When the (001) anatase-type ZrO2 surface (I41/amd) (8.1 Å thick layer) is calculated with PBEsol, the ionization potential is 6.0 eV. We ran PBE+D3(BJ) on a 2D sheet of CdHfCl6 (R3) (N = 2 layers) (remark: doubtful: the reference from which the result counts may be unsound) and found that its ionization potential is 8.0 eV. When a 2D sheet of InGaSSe (R3m) (N = 2 layers) is calculated with HSE06 (remark: doubtful), the ionization potential is 6.1 eV. When the (11-20) Al4P3As surface (R3m) (7.9 Å thick layer) is calculated with PBE, the ionization potential is 5.6 eV. We ran PBEsol+D3(BJ) on a 2D sheet of Bi2Te2Se (remark: doubtful) and found that its ionization potential is 5.9 eV. We ran HSE06@PBE on a 2D sheet of In6Se5S (Cm) (N = 2 layers) (remark: doubtful) and found that its ionization potential is 6.1 eV. When a sheet of BN (Fmm2) (3 layers) is calculated with PBE, the ionization potential is 5.7 eV. We ran PBEsol on the (100) Ga6P3Sb2As surface (C2) (18.4 Å thick layer) and found that its ionization potential is 4.9 eV. Measurements on BaS (cubic, Fm-3m) find an ionisation energy of 4.9 eV (298 K, photoelectric threshold). When the (110) rocksalt BaS surface (4.4 Å thick layer) is calculated with PBE, the ionization potential is 3.9 eV. We ran LDA on the (001) surface of PbSeO3 (P21/m) (19.2 Å film) (remark: doubtful: the cells may differ in a second way, such as a distortion that only some of them made, so their differences needn't come from the stated change) and found that its ionization potential is 6.0 eV. We ran HSE06@PBE on the (100) Al6P3Sb2As surface (C2) (6.1 Å thick layer) and found that its ionization potential is 5.7 eV. We ran PBEsol on a (001) film of ZnP2 (about 14 Å thick, with As for the outermost P) and found that its ionization potential is 4.8 eV. We ran PBEsol on a 2D sheet of Sn2SeS3 and found that its ionization potential is 6.5 eV. We ran PW91 on a slab cut parallel to the (110) plane of InP (approx. thickness 8 Å, As instead of the outermost P) and found that its ionization potential is 4.9 eV. When a 2D sheet of HfSn2S5Se (Cm) (1 ML) is calculated with rev-vdW-DF2, the ionization potential is 6.3 eV. When the (11-20) CdHgTe2 surface (P3m1) (4.6 Å thick layer) is calculated with optB86b-vdW, the ionization potential is 5.4 eV.